First-principles data

one O2 molecule on free-standing monolayer h-BN with a ten-atom, two-ring pore whose 8 edge atoms are each terminated by one H, the two faces of the relaxed defect are inequivalent, one labelled upper by RPBE-D3(0) on r2SCAN+rVV10 geometries (remark: r2SCAN+rVV10 missed its lab check on the few such cases measured; the molecule can also react with the sheet; partly strain, at r2SCAN+rVV10's lattice constant; only a gas that has settled in a well meets a barrier) -> energy at the top of the permeation barrier, measured from the gas-phase level -0.069 eV